* VHfTaC$_{3}$ in I4mm, (100) surface, 9.4 Å film: PBEsol specific surface energy 3.32 J/m²
* BaSrCu$_{2}$O$_{4}$ in P-1: PBEsol formation enthalpy -1.77 eV/atom
* Cu$_{2}$InAlSe$_{4}$ in I-42m, (100) surface, 5.7 Å film: HSE12 computed direct gap E$_{g}$,dir 2.034 eV
* Ag$_{2}$In$_{2}$S$_{3}$Te in C2, phosphorus replacing sulfur (P$_\text{S}$) (site 2 of 2), 1 in 12: HSE06 ΔE$_{sub}$ 1.76 eV
* La$_{6}$CO$_{5}$ in C2/m, neutral native oxygen interstitial (O$_\text{i}$), 36-atom cell: r2SCAN maximum atomic displacement in the host lattice 0.361 Å
* CaNbIr2Al in I-4m2, (100) surface, 8.3 Å film: r²SCAN+rVV10 DOS near E$_{F}$ (about ±0.2 eV) 0.733 states/eV per atom
* CaIrO3-type MgGeO$_{3}$, tantalum replacing magnesium (Ta$_\text{Mg}$), 1 in 6: r2SCAN total magnetization of the cell 0.999 μB, largest single-site spin moment (m$_{max}$) 0.275 μB
* V$_{4}$InC$_{2}$Sb in P-6m2: LDA DOS near E$_{F}$ (about ±0.4 eV) 0.795 states/eV per atom
* WSnS$_{2}$Se$_{2}$ in P-6m2, indium replacing tin (In$_\text{Sn}$), 1 in 4: r²SCAN+SOC DOS near E$_{F}$ (about ±0.4 eV) 0.240 states/eV per atom
* Fe$_{7}$Al$_{4}$Ge$_{6}$ in Im-3m: BEEF-vdW DOS near E$_{F}$ (about ±0.4 eV) 0.567 states/eV per atom, spin polarisation in the vicinity of the Fermi level -61.41 %, largest single-site spin moment (m$_{max}$) 1.635 μB
* V$_{6}$Mo$_{2}$Mn in C2/m, (010) surface, 6.4 Å film: WC DOS near E$_{F}$ (about ±0.2 eV) 1.256 states/eV per atom
* Hf$_{2}$S$_{3}$Se in Pm, isolated sheet, 4 layers: GAM (remark: doubtful) IP 5.66 eV
* BaCaZnAs$_{2}$ in Cmc2$_{1}$, (110) surface, 8.4 Å film: PBEsol specific surface energy 0.89 J/m²
* TiNb$_{2}$CN$_{2}$ in I4/mmm, (110) surface, 6.5 Å film: rev-vdW-DF2 (remark: doubtful: it includes the strain energy of another functional's geometry) specific surface energy 1.84 J/m²
* β-RbCrCl$_{3}$, (110) surface, 12.0 Å film: GAM (remark: not the ground state; doubtful: it includes the strain energy of another functional's geometry) specific surface energy 0.09 J/m²
* Rh$_{5}$Pt$_{3}$ in P4/mmm, (110) surface, 9.6 Å film: r2SCAN ⟨d$_{NN}$⟩ 2.645 Å, film thickness measured between the outermost atomic centers 7.631 Å, minimum nearest-neighbour distance 2.591 Å
* SnGe$_{5}$ in P-3m1, neutral native tin interstitial (Sn$_\text{i}$), 36-atom cell: HSE06 (remark: doubtful: the cell, or its vacuum, may be too small for this result) DOS near E$_{F}$ (about ±0.4 eV) 0.148 states/eV per atom
* Nb$_{4}$AlSiC$_{2}$ in P-6m2, arsenic replacing silicon (As$_\text{Si}$), 1 in 4: r²SCAN+SOC ΔE$_{sub}$ -0.32 eV
* HfFe2Ni3 in Imm2: r2SCAN mean atomic volume 12.7 Å^3/atom
* Ti$_{4}$MoBi in C2/m: HSEsol computed bandgap energy 0.00 eV
* CaZn$_{2}$AlSi in Imm2, (010) surface, 12.3 Å film: r2SCAN (remark: doubtful) DOS near E$_{F}$ (about ±0.2 eV) 0.294 states/eV per atom
* Zn3Cd5Hg2Se2Te8 in Pm: PBEsol energy relative to the composition-weighted average of Cd$_{4}$HgSeTe$_{4}$ and Zn$_{4}$HgSeTe$_{4}$ in their R3m forms 9.994 meV atom⁻¹
* ikunolite (Bi$_{4}$S$_{3}$) in R-3m, tellurium replacing sulfur (Te$_\text{S}$) (6-fold site), 1 in 12: HSE06+D3(BJ) DOS near E$_{F}$ (about ±0.4 eV) 0.145 states/eV per atom
* HoOH in F-43m, nitrogen replacing oxygen (N$_\text{O}$), 25% N: r²SCAN+SOC (remark: doubtful) total magnetization of the cell 14.82 μB, largest single-site spin moment (m$_{max}$) 3.792 μB, largest single-atom μ$_{orb}$ (magnitude) 0.971 μB